Formula & Symmetry & Case & Functional & Remark & Electron effective mass m* [m_0] \\
\hline
Hf$_2$ZrTiN$_4$Br$_4$ & Fmm2, orthorhombic & two-dimensional (2D) nanosheet, 2 layers & r²SCAN+D3(BJ) & - & 0.37 \\
Ga2AlP2As & Imm2 & - & DFT (PBE) & doubtful & 0.33 \\
Bi4Sb2STe8 & C2/m & - & r2SCAN meta-GGA & - & 0.13 \\
rhombohedral GaLaO$_3$ & - & - & LAK & - & 0.50 \\
TiSiN2O & Cm & - & DFT (PBE) & - & 1.84 \\
ordered ZnS$_{0.25}$Se$_{0.25}$Te$_{0.5}$ & Cm, no. 8 & - & r2SCAN meta-GGA & - & 0.13 \\
ordered Sn$_{0.25}$Si$_{0.75}$O$_2$ & P2, monoclinic & - & PBE+D3 & - & 0.35 \\
Mg$_4$Cd$_4$S$_4$TeSe$_3$ & Imm2, orthorhombic & - & DFT (PBEsol) & - & 0.16 \\
AgInI$_2$ & I4/mcm, tetragonal & - & WC & - & 0.36 \\
InGaAlN$_3$ & Cm, monoclinic & - & r²SCAN+rVV10 & - & 0.18 \\
MgCdZn$_2$O$_4$ & Cm, monoclinic & - & PBE+D3(BJ) & - & 0.17 \\
SnC$_3$Si$_8$ & Cm, monoclinic & - & DFT (PBE) & - & 0.30 \\